First-principles data

At the r2SCAN level, Na2SrSiO4 (space group I-42m) shows a hole mass (harmonic mean over directions) of 3.860 m_e.

According to r2SCAN, SrGaP (space group P3m1) has a density of 4.266 g/cm³, a mean distance to the nearest neighbour of 2.707 Å, a lattice constant a of 4.031 Å, a lattice constant c of 5.210 Å and a mean distance from the P site to its 3 nearest neighbours of 2.536 Å.